orthorhombic Pd5Al (#65) by MS-B86bl (remark: doubtful: the average over energy may be far from the value at the Fermi level itself, and can even change the other way) => DOS near EF (about ±0.2 eV) 0.873 states/eV per atom
hexagonal Pt3Ge (#194), on the lattice of Ni3Ge by r2SCAN+rVV10 => DOS near EF (about ±0.2 eV) 0.414 states/eV per atom
rhombohedral PdInSn (#160), on the lattice of AgInSn by DFT (r2SCAN) => DOS near EF (about ±0.2 eV) 0.415 states/eV per atom, mean Fermi velocity ⟨vF⟩ 7.994 10⁵ m/s
monoclinic Pd5Sn (#12), on the lattice of Au5Sn by DFT-LDA => DOS near EF (about ±0.2 eV) 0.781 states/eV per atom
monoclinic HfTiAu2 (#12) by HISS => DOS near EF (about ±0.2 eV) 0.301 states/eV per atom, near-EF spin polarization -9.06 %, largest on-site spin moment 1.385 μB
trigonal La2PBr2 (#164) by rev-vdW-DF2 => DOS near EF (about ±0.2 eV) 0.364 states/eV per atom
orthorhombic Fe3Pd (#65) by DFT (PBEsol) => DOS near EF (about ±0.2 eV) 0.900 states/eV per atom, mean Fermi velocity ⟨vF⟩ 3.229 10⁵ m/s, near-EF spin polarization -27.88 %, largest on-site spin moment 2.670 μB, E_MCA (positive: easy axis, negative: easy plane) 0.085 meV/atom, MAE per unit volume (positive for easy-axis anisotropy) 1.101 MJ/m³
orthorhombic ScNi2Pt2Au (#44), +2.4% biaxial strain in the (001) plane, other dimensions held by r2SCAN+rVV10 => DOS near EF (about ±0.2 eV) 0.762 states/eV per atom, strain energy 22.12 meV/atom, average of the two in-plane principal stresses (tension taken as positive) 9.369 GPa
AlAuB4 (P6/mmm), at 12 GPa by WC+SOC => DOS near EF (about ±0.2 eV) 0.124 states/eV per atom
BaCa3Sn2Sb4 (C2), at 4 GPa by hybrid DFT (HSE06) => DOS near EF (about ±0.2 eV) 0.262 states/eV per atom
hexagonal MoAu2 (#191) by DFT-LDA => DOS near EF (about ±0.2 eV) 1.185 states/eV per atom, mean Fermi velocity ⟨vF⟩ 2.797 10⁵ m/s, largest on-site spin moment 0.000 μB
CoPt3 (Pm-3m), -0.75% uniaxial strain along [110] by DFT (PBEsol) (remark: doubtful) => DOS near EF (about ±0.2 eV) 1.364 states/eV per atom, mean Fermi velocity ⟨vF⟩ 3.372 10⁵ m/s, near-EF spin polarization -39.81 %, strain energy 0.802 meV/atom